Simulation summary

Na4MgAu (I422), Mn_{Mg} defect, on 1 of 4 sublattice sites by GGA-PBEsol -> lattice constant a 7.802 angstrom, lattice constant c 5.370 angstrom, average distance from the impurity site to the 2 nearest atoms 2.625 angstrom, relative variation of the volume per atom -1.699 %
Ga2Al2PAs3 (P-4m2), Pb_{Ga} defect, (001) biaxial strain ε∥ = +0.5% (ordered-cell indexing), 1 of 8 sublattice sites by GGA-PBEsol -> lattice constant a 3.994 angstrom, lattice constant c 11.33 angstrom, average distance from the impurity site to the 4 nearest atoms 2.725 angstrom, relative variation of the volume per atom 1.704 %
InCo3BiS2 (R-3m), Ge_{Bi} defect, on 1 of 4 sublattice sites by GGA-PBEsol -> lattice constant a 5.271 angstrom, lattice constant c 13.29 angstrom, average distance from the impurity site to the 8 nearest atoms 2.611 angstrom, relative variation of the volume per atom -2.408 %
Al2PAs (P3m1) by GGA-PBEsol -> lattice constant a 3.941 angstrom, lattice constant c 19.29 angstrom